At the HSE06 hybrid DFT level, P on In's site next to P on In's site in zinc-blende InP in F-43m (charge +1, spin 1/2, about C1 symmetry, nucleus: P with 4 In at 2.56 to 2.59 Å, 4.21 Å from the atom with the most spin) (remark: this charge is never the stable one; the isotropic part lacks core polarization) shows an isotropic component of the phosphorus-31 hyperfine tensor of 95.1 MHz and a dipolar ³¹P hyperfine coupling T (A∥ = A_iso + 2T) of 7.93 MHz.
According to DD-PBE0 on HSE06 geometries, O on P's site next to Zn on Ga's site in zinc-blende GaP in F-43m (charge -1, spin 1/2, about Cs symmetry, nucleus: P with 4 Ga at 2.35 to 2.39 Å, 2.39 Å from the atom with the most spin) (remark: this charge is never the stable one; the isotropic part lacks core polarization) has an isotropic component of the phosphorus-31 hyperfine tensor of 80.7 MHz and a dipolar ³¹P hyperfine coupling T (A∥ = A_iso + 2T) of 14.0 MHz.